DFT results

Compound; Symmetry; System; Functional; Remark; Result
indium β-alumina (InAl11O17); -; (10-10) biaxial strain, ε = +2%; r2SCAN+rVV10; -; "ΔE vs. the undeformed cell 8.603 meV per atom; half-trace of the in-plane stress tensor (compression negative) 6.296 GPa"
Ag4Ge2S4TeSe; Cm; (001) biaxial strain, ε = +2%; PET-MAD-S 1.6 (machine-learned potential); -; "ΔE vs. the undeformed cell 4.421 meV per atom; half-trace of the in-plane stress tensor (compression negative) 1.488 GPa"
SnGeS2Se2; Cm; (100) biaxial strain, ε = -1%; rev-vdW-DF2; -; "ΔE vs. the undeformed cell 2.123 meV per atom; half-trace of the in-plane stress tensor (compression negative) -1.445 GPa"
BaSr3Pt4Te4; C2/m; ε_[010] = -0.5%, uniaxial; r2SCAN+D3(BJ)-ATM; -; "ΔE vs. the undeformed cell 0.165 meV per atom; σ_uniaxial (tensile > 0) -0.418 GPa"
Hg3Zn3Se4Te2; P3m1; (0001) biaxial strain, ε = +3%; r2SCAN; -; "ΔE vs. the undeformed cell 13.07 meV per atom; half-trace of the in-plane stress tensor (compression negative) 2.470 GPa"
PdAu2; C2/m; uniaxially strained by -3.6% along [010], zero transverse strain; PBEsol; doubtful; ΔE vs. the undeformed cell 15.21 meV per atom
KLaSn2O6; P4/mmm; -2.4% uniaxial strain along [100]; r2SCAN; -; "ΔE vs. the undeformed cell 7.284 meV per atom; σ_uniaxial (tensile > 0) -7.123 GPa"
Sc2Se3; Fddd; +2% biaxial strain in the (001) plane, other dimensions held; PBEsol; -; "ΔE vs. the undeformed cell 6.080 meV per atom; half-trace of the in-plane stress tensor (compression negative) 2.245 GPa"
Mg3YTe4; Cmmm; (001) biaxial strain, ε = +3%; PET-MAD-S 1.6 (machine-learned potential); -; "ΔE vs. the undeformed cell 13.60 meV per atom; half-trace of the in-plane stress tensor (compression negative) 2.513 GPa"
In3Al2PSb4; C2; ε_biax = +3% in the (001) plane, all other strains zero; PBEsol; doubtful: two programs disagree under PBEsol; ΔE vs. the undeformed cell 17.59 meV per atom
Sb8S9; R-3m; ε_[1-100] = -1.6%, uniaxial; optPBE-vdW; -; "ΔE vs. the undeformed cell 1.351 meV per atom; σ_uniaxial (tensile > 0) -1.011 GPa"
SrAg2AuGa4; I4/mmm; ε_[001] = +2.4%, uniaxial; r2SCAN; doubtful; ΔE vs. the undeformed cell 0.998 meV per atom
Co3Al2; P4/mmm; ε_biax = +1.5% in the (001) plane, all other strains zero; SevenNet-0 (machine-learned potential); -; "ΔE vs. the undeformed cell 6.553 meV per atom; half-trace of the in-plane stress tensor (compression negative) 5.836 GPa"
In2SbAs; P-4m2; uniaxially strained by +1% along [110], zero transverse strain; LDA; -; "ΔE vs. the undeformed cell 0.632 meV per atom; σ_uniaxial (tensile > 0) 0.685 GPa"
Ga8As3Sb5; P3m1; shear strain of +0.75% between the [11-20] and [1-100] directions; SevenNet-0 (machine-learned potential); -; "ΔE vs. the undeformed cell 0.086 meV per atom; tangential stress 0.133 GPa"
Pb7SnSe8; Fm-3m; +1% biaxial strain in the (001) plane; PET-MAD-S 1.6 (machine-learned potential); -; "ΔE vs. the undeformed cell 2.248 meV per atom; half-trace of the in-plane stress tensor (compression negative) 1.173 GPa"